DFT results

Q: What does AM05 give for a neutral N interstitial in alpha-NaH₂N [Fddd, No. 70] (calculated in a cell of 32 atoms)?
A: The total magnetic moment per cell is 1 Bohr magnetons and the largest atomic spin magnetic moment is 0.139 Bohr magnetons.

Task: estimate the LDA result for an In-on-Zn substitution (site 1 of 2) in 4H-zinc(II) sulfide (substituted fraction x = 1/16) (remark: doubtful: the moment doesn't fit the electron count, so bands are partly filled on this k-mesh).
Answer: total magnetic moment per cell 0.666 Bohr magnetons and largest atomic spin magnetic moment 0.159 Bohr magnetons

Task: estimate the MS2 result for a B-on-C substitution in magnesite (magnesium carbonate) (B doping level: 25%).
Answer: total magnetic moment per cell 1 Bohr magnetons and largest atomic spin magnetic moment 0.285 Bohr magnetons

Q: What does r2SCAN give for a Si-on-P substitution (next to 1 Al and 3 Ga) in GaAl₂P₃ [P3m1, No. 156] (Si doping level: 8.33%) (remark: doubtful: the moment doesn't fit the electron count, so bands are partly filled on this k-mesh)?
A: The total magnetic moment per cell is 0.555 Bohr magnetons and the largest atomic spin magnetic moment is 0.088 Bohr magnetons.